Calculated properties

* a-HfO$_{2}$ slab with 6.7 surface OH per nm², reaction Hf(NMe2)4 → HfC8H24N4(H)* (in which the surface's O-H bond parts, with what it took from the surface in brackets; Hf(NMe2)4 = tetrakis(dimethylamido)hafnium) at a full inhibitor layer of HCOOH (bound by HCOOH + OH* → CHO2* + H2O; 6.7 per nm²), less one molecule per cell,, 1.19 nm² supercell: r2SCAN+rVV10 (remark: not checked against measurements; one patch of a glass that a learned potential made) final-state energy with products adsorbed, relative to reactants at infinite separation -1.05 eV
* a-SiO$_{2}$ slab with 4.1 surface OH per nm², reaction C7H5O2* + H* → PhCOOH at a full inhibitor layer of benzoic acid (bound by PhCOOH + OH* → C7H5O2* + H2O; 3.4 per nm²), 1.45 nm² supercell: transition-state theory on optB88-vdW//r2SCAN+rVV10 (remark: r2SCAN+rVV10 missed its lab check on layers' densities and losses; one patch of a glass that a learned potential made; the slab has a lower form; with estimated vibrations) Arrhenius desorption energy E$_{des}$ of the gaseous product, T = 250 °C 1.01 eV, log10 of the desorption rate constant of the gaseous product in s⁻¹ at 250 °C 7.6
* clean Ru(10$\bar{1}$0) surface, reaction [C6H6N]* + MoCl5 → Cl* + [C6H6N]MoCl4* at a full inhibitor layer of aniline (bound by aniline → C6H6N* + ½ H2; 3.3 per nm²), in-plane cell area 0.92 nm², pressure of the gas 10 Pa: transition-state theory on rev-vdW-DF2//r2SCAN+rVV10 (remark: not checked against measurements; each molecule is taken to wait as the bound ion; its electronic state is in doubt; r2SCAN+rVV10's magnetism here may be an artefact; the adsorbed precursor is ionized, so this holds only at about one per cell; with estimated vibrations) E$_{a}$(from adsorbed state, 400 °C) in the Arrhenius rate law 0.72 eV, log10 of the rate constant from the adsorbed state in s⁻¹ at 400 °C 5.6, log₁₀ of the forward reaction rate per surface site (s⁻¹) at 400 °C, back reaction ignored 3.8
* TiN(111) covered by a complete O layer continuing the N sublattice, with H on one third of the O atoms, reaction Ru(PhEt)(Et-chd) → C16H21Ru* + H* (by C-H scission; Ru(PhEt)(Et-chd) = (1-ethyl-1,4-cyclohexadiene)(ethylbenzene)ruthenium), 0.93 nm² supercell: RPBE//r2SCAN+rVV10 (remark: r2SCAN+rVV10 missed its lab check on barriers; crowded by its periodic images) E$_{a}$ from the adsorbed state 3.17 eV, TS energy relative to separated reactants 3.67 eV
* clean W(110) surface, reaction MoOF4 → MoOF4* (between the inhibitors) at a full inhibitor layer of butanethiol (bound by BuSH → C4H9S* + ½ H2; 6.1 per nm²), less one molecule per cell,, in-plane cell area 1.48 nm², pressure of the gas 10 Pa: transition-state theory on r2SCAN+rVV10 (remark: not checked against measurements; from a constrained structure, not a true saddle; the adsorbed precursor is ionized, so this holds only at about one per cell; the reference layer relaxed to a lower form; the top may be a constrained point on the way into the layer; with estimated vibrations) log10 of the net rate per site in s⁻¹ at 250 °C, ignoring competing reactions 4.2, log10 of the net rate per site in s⁻¹ at 400 °C, ignoring competing reactions 4.2, log10 of the net rate per site in s⁻¹ at 550 °C, ignoring competing reactions 3.8
* clean Cu(100) surface, reaction [C6H6N]* + Ru(EtCp)2 → EtCp* + [C6H6N]Ru(EtCp) (Ru(EtCp)2 = bis(ethylcyclopentadienyl)ruthenium) at a full inhibitor layer of aniline (bound by aniline → C6H6N* + ½ H2; 3.9 per nm²), 1.01 nm² supercell: optB88-vdW//r2SCAN+rVV10 (remark: not checked against measurements; a higher saddle may lie on the way; a surface atom is drawn up, over an unknown barrier; an inhibitor lifts off the surface, over an unknown barrier; crowded by its periodic images; from a constrained structure, not a true saddle; the true top may be higher) E$_{a}$ from the adsorbed state 4.00 eV
* a-Al$_{2}$O$_{3}$ slab with 7.2 surface OH per nm², reaction [C6H6N]* + InMe3 → Me* + [C6H6N]InMe2 (InMe3 = trimethylindium) at a full inhibitor layer of aniline (bound by aniline + OH* → C6H6N* + H2O; 4.5 per nm²), in-plane cell area 1.11 nm², pressure of the gas 10 Pa: transition-state theory on r2SCAN+rVV10 (remark: not checked against measurements; one patch of a glass that a learned potential made; the slab has a lower form; with estimated vibrations) lg(A/s⁻¹) for the forward reaction of the adsorbed reactant, T = 250 °C 9.1, log10 of the rate constant from the adsorbed state in s⁻¹ at 250 °C -10.3